DFT (r2SCAN) gives La2Ir7Al12 (space group #174) an interband ε2 (3 eV) of 15 and an interband ε2 (5 eV) of 9.9.